compound  space group  case  method  result
barium titanium selenide  #156  (11-20) slab, 6.8 Å film  PBEsol  ionization potential 4.97 eV
Sc5Ru4In  #123  (101) slab, 12.6 Å film  r2SCAN  density of states within about 0.2 eV of the Fermi level 0.697 states/eV per atom